Formula & Space group & Case & Functional & Formation energy [eV/atom] \\
\hline
RbIn4 & I4/mmm & - & r²SCAN & -0.24 \\
ordered ZnSiAs$_{1.5}$P$_{0.5}$ & C2 & - & r²SCAN & -0.31 \\
Ba$_{3}$O$_{7}$Ti$_{2}$ & Fmm2 & - & r²SCAN & -3.34 \\
AlPt$_{5}$Sc$_{2}$ & Pbam & - & r²SCAN & -1.20 \\
Si2BP & P-4m2 & - & r²SCAN & -0.18 \\
In$_{2}$S$_{4}$Te & I4/m & - & r²SCAN & -0.50 \\
CTh$_{2}$ & R$\bar{3}$m & ISPIN = 1 & r²SCAN & -0.26 \\
OSbSc$_{2}$ & Pmmn & - & r²SCAN & -2.17 \\